Computed values

[r2SCAN+SOC] ruthenium molybdenum nitride RuMo3N4 (P-6m2): DOS near EF (about ±0.2 eV) = 0.527 states/eV per atom
[DFT (PBE)] TiMoCu2 intermetallic (P-6m2): E_f = 0.22 eV atom⁻¹
[DFT (PBEsol)] antifluorite Li2Se (Fm-3m): incompressibility = 35 GPa
[DFT (PBEsol)] zincite (zinc(II) oxide): incompressibility = 145 GPa [experiment: bulk modulus 143.58 GPa (wurtzite, single crystal, 293 K, adiabatic, Hill average, ultrasonic pulse)]